First-principles data

* Ti3Ni12Si (space group P4/mmm): DFT-r2SCAN V_zz at the Si nucleus 0.10 ×10²¹ V/m², Si quadrupolar asymmetry parameter η_Q 0.00